Calculated properties

At the rev-vdW-DF2//r²SCAN+rVV10 level, (dimethylamino)dimethyl(3,3,3-trifluoropropyl)silane adsorbed on pristine (100) surface of TiN (1.16 nm² cell) (remark: not checked against measurements) shows an adsorption energy for molecular (undissociated) adsorption, negative if favorable of -1.10 eV. According to r²SCAN+rVV10, H2O adsorbed on a full inhibitor layer of thiophene (bound by thiophene → C4H3S* + ½ H2; 4.7 per nm²) on pristine Cu(111) (1.48 nm² cell) (remark: this method missed its lab check on layers' densities and losses; includes a rearrangement of the surface; the reference surface relaxed to a lower form) has an adsorption energy for molecular (undissociated) adsorption, negative if favorable of -0.28 eV. At the optB88-vdW//r²SCAN+rVV10 level, HfCl4 adsorbed on a full inhibitor layer of phenylphosphonic acid (bound by PhPO3H2 → PC6H6O3* + ½ H2; 2.0 per nm²) on pristine W(110) (1.48 nm² cell) (remark: not checked against measurements) shows an adsorption energy for molecular (undissociated) adsorption, negative if favorable of -1.33 eV. According to optB88-vdW//r²SCAN+rVV10, HfCl4 adsorbed on a full inhibitor layer of FC6H4NH2 (bound by FC6H4NH2 + OH* → C6H5NF* + H2O; 3.3 per nm²) on amorphous HfO2 with 6.7 OH per nm² (1.19 nm² cell) (remark: not checked against measurements; it binds more strongly between the inhibitors; one patch of a glass that a learned potential made) has an adsorption energy for molecular (undissociated) adsorption, negative if favorable of -0.82 eV. At the HSE06-D3(BJ)//r²SCAN+rVV10 level, dicarbonyl(methylcyclopentadienyl)(nitrosyl)molybdenum adsorbed on a full inhibitor layer of bis(dimethylamino)dimethylsilane (bound by SiMe2(NMe2)2 + H* → SiC4H12N* + C2H7N; 2.1 per nm²) on a-SiO₂ slab with 4.1 surface OH per nm² (1.45 nm² cell) (remark: not checked against measurements; one patch of a glass that a learned potential made; the slab has a lower form) shows an adsorption energy for molecular (undissociated) adsorption, negative if favorable of -0.82 eV. According to optB88-vdW//r²SCAN+rVV10, HfCl4 adsorbed on a full inhibitor layer of ethanol (bound by EtOH → C2H5O* + ½ H2; 5.7 per nm²) on bare Ru(0001) (1.57 nm² cell) (remark: not checked against measurements; it binds more strongly between the inhibitors) has an adsorption energy for molecular (undissociated) adsorption, negative if favorable of -0.47 eV.